| crystal | space group | method | remark | room-temperature resistivity [uOhm cm] |
|---|---|---|---|---|
| D022 niobium trialuminide | I4/mmm | DFT-PBEsol | doubtful | 21.2 |